| Compound | Space group | Functional | Remark | E_form [eV/atom] |
|---|---|---|---|---|
| WAl2B2 | Imm2 | DFT-LDA | doubtful: it includes the strain energy of another functional's geometry | 0.1 |
| ReSSe | P-6m2 | PBE+D3(BJ) | - | -0.2 |
| cubic Ba2BiTaO6 | Fm-3m | DFT (PBE) | - | -2.5 |
| Cd5SeTe4 | C2/m | DFT (PBE) | - | -0.3 |
| ordered Cd0.8Hg0.2Se | Imm2 | DFT (PBEsol) | - | -0.5 |
| AgAlSSe | Cc | DFT (PBE) | doubtful: it includes the strain energy of another functional's geometry | -0.7 |
| Mg4SeTe3 | P3m1 | DFT (PBE) | - | -1.0 |
| AlGdN3Sc | Imm2 | PET-OMat-S+D3(BJ) (machine-learned potential) | - | -1.5 |
| HfNi2PtSi4 | Pm | DFT (PBEsol) | - | -0.6 |
| In4SSeTe2 | P3m1 | r2SCAN+D3(BJ)-ATM+SOC | - | -0.5 |
| BiSbTe3 | Immm | DFT-LDA | doubtful: it includes the strain energy of another functional's geometry | 0.0 |
| BiLiO6Ti2 | P4/mmm | MACE-MPA-0 (machine-learned potential) | - | -2.5 |
| PtCdAl2 | P-3m1 | PET-OMAD-S (machine-learned potential) | - | -0.4 |
| O6PSbSr2 | Fm-3m | DFT (PBE) | - | -2.1 |
| Mg3FeRh8O16 | Cm | PBE+U | - | -1.6 |
| Sn2ZrTiO6 | P4mm | DFT (PBE) | doubtful: it includes the strain energy of another functional's geometry | -2.4 |
| SrCaZr2O6 | Fm-3m | DFT (PBEsol) | - | -3.3 |
| Zr3WN4 | P-6m2 | r2SCAN meta-GGA | - | -1.4 |
| La2MoN2O2 | P-6m2 | DFT (PBE) | - | -1.6 |
| InGaPAs | Cm | DFT-LDA | - | -0.3 |
| CoHf2NiSi2 | R3m | PET-OMat-S (machine-learned potential) | - | -0.7 |
| FeLaO6Ti2 | I-42m | DFT (PBEsol) | - | -2.7 |
| HfPtSe4 | P2/m | PET-OMAD-S+D3(BJ) (machine-learned potential) | - | -0.7 |
| CoPtSSe | P-6m2 | DFT (PBEsol) | not the ground state; doubtful: it includes the strain energy of another functional's geometry | -0.1 |